Calculated properties

cubic DyCu₆O₈Cl (space group Fm3̄m, No. 225) / r2SCAN / volume: 12.1 A^3/atom
Sn5S6 (space group C2/m) / r2SCAN+rVV10 / volume: 24.3 A^3/atom
Gd2Te3 (space group Pnma) / r2SCAN / volume: 31.4 A^3/atom
triclinic Zn₉Mn₃(PO₄)₈ (space group P1̄, No. 2) / r2SCAN+U / volume: 12.6 A^3/atom